Calculated properties

tetragonal Nb3Ru4Cu (I4/mmm, #139) was studied in MS1, where its calculated Eg equals 0.00 eV.
Within DFT (r2SCAN), tetragonal TaRu2Pt (I-4m2, #119) is found to have a resistivity–mean free path product in the basal plane of 10.99 10⁻¹⁶ Ω m² and a c-axis resistivity scaling figure of merit (ρ0λ) of 12.41 10⁻¹⁶ Ω m².
orthorhombic MgCd6O7 (Imm2, #44) was studied in r²SCANh, where its calculated Eg equals 1.04 eV.
tetragonal ScRhGa5 (P4/mmm, #123) was studied in DFT (PBEsol), where its volume per atom equals 16.5 Å³ per atom.
In4GaP4As (Imm2) was studied in AK13, where its harmonic average of the effective mass of holes over crystal directions equals 0.272 m0.
Within r²SCAN+rVV10, Ta3TiRh4 (I4/mmm) is found to have a density of states N(E) averaged over approximately EF ± 0.2 eV of 0.846 states/eV per atom.
Within hybrid DFT (HSE06), orthorhombic InGa2NAs2 (Imm2, #44) (+3.38% shear strain between [100] and [001]) is found to have a strain energy per atom of 4.050 meV atom⁻¹ and a shearing stress of 1.919 GPa.
Within HISS, monoclinic CsNaPdO2 (C2/m, #12) is found to have a calculated smallest direct gap of 2.900 eV.
Na2AcYSe4 (P2/m) was studied in hybrid DFT (HSE06), where its calculated smallest direct gap equals 2.979 eV.
HfZrBi2S2 (Imm2) was studied in PET-MAD-S 1.6 (machine-learned potential), where its formation energy equals -0.91 eV per atom.
Within DFT (r2SCAN), LaYV2O8 (I-4m2) (remark: doubtful) is found to have a harmonic average of the effective mass of holes over crystal directions of 4.184 m0.
Within DFT (PBEsol), BaPtZn (P63/mmc) (+2% uniaxial strain along [11-20]) is found to have a wavenumber of the lowest-lying optical phonon at the Brillouin zone centre (negative if imaginary) of 47.53 cm⁻¹.
monoclinic BaPd2Sn2 (C2/m, #12) was studied in hybrid DFT (HSE06), where its formation energy equals -0.83 eV per atom.
Within DFT (LDA), NbW3S2Se6 (P3m1) is found to have a formation energy of -0.75 eV per atom.
BaCdOPo (P63mc) was studied in PET-MAD-S 1.6 (machine-learned potential) (remark: without LO-TO splitting), where its highest Γ-point phonon frequency equals 489 cm⁻¹.
tetragonal Cs4GaI5 (I4, #79) was studied in DFT (r2SCAN), where its ε∞ (isotropic average) equals 2.987, its isotropically averaged refractive index n(λ → ∞) equals 1.728 and its birefringence Δn (ne − no) equals -0.031.